PBE predicts that V<sub>2</sub>TaNbO<sub>8</sub> [Imm2] (uniaxial strain ε = -1.6% along [010]) has a distance from vanadium to the furthest atom in its first coordination sphere of 2.048 Å and an average Poisson strain of 0.313 %.
HSE06@PBE predicts that ordered Ge<sub>0.5</sub>Si<sub>2.5</sub>N<sub>4</sub> [Pm] (uniaxial strain ε = -1.5% along [010]) has a computed energy band gap of 5.54 eV.
MACE-MPA-0 (machine-learned potential) gives Mn<sub>3</sub>PtO [P-4m2] (uniaxial strain ε = -0.8% along [110]) a volume per atom of 15.3 Å³/atom.
MS2 gives BVO4 [I-4] (at 4 GPa) (remark: doubtful) a hole conductivity effective mass (directional harmonic mean) of 3.010 m₀.
SCAN gives Co<sub>4</sub>InBi [P-6m2] (at a pressure of 6 GPa) (remark: doubtful: the cells may be in different spin or electronic states, so their differences needn't come from the stated change) a magnetic moment of 0.73 μ_B/atom.
GW (G₀W₀@PBE) predicts that SnGeSi6 [P-42m] (+2.25% uniaxial strain along [110]) has a computed energy band gap of 0.54 eV.
PBEsol predicts that Ba<sub>2</sub>LaAg<sub>5</sub>Te<sub>6</sub> [C2/m] has a hole conductivity effective mass (directional harmonic mean) of 0.335 m₀.
PBEsol gives ordered LiBr<sub>0.75</sub>Cl<sub>0.25</sub> [Pm-3m] a minimum optical phonon frequency ω<sub>min</sub> at the Γ point (imaginary modes negative) of 28.95 cm⁻¹.
LDA (VWN) predicts that Mo<sub>2</sub>PtNi [Pmmm] (using the Fe<sub>2</sub>PtNi cell parameters) has a DOS near E<sub>F</sub> (about ±0.2 eV) of 0.802 states/eV per atom and an average v<sub>F</sub> of 3.637 10⁵ m/s.
PBE gives Tl<sub>2</sub>Te<sub>5</sub> [I4/m] (remark: doubtful) a static relative permittivity of 35.0.
PBEsol predicts that L11 CuNi [R-3m] has a mass per unit volume of 9.421 g/cm^3, a mean nearest-neighbour (NN) spacing of 2.474 Å, a lattice parameter a of 2.474 Å, a unit cell dimension c of 12.20 Å and a ⟨d<sub>NN</sub>⟩ (Cu site, 12-fold coordination) of 2.479 Å.
PBE predicts that LaIr<sub>3</sub>Si<sub>2</sub> [P6/mmm] (using the LaIr<sub>3</sub>Ge<sub>2</sub> cell parameters) has a DOS near E<sub>F</sub> (about ±0.2 eV) of 0.371 states/eV per atom.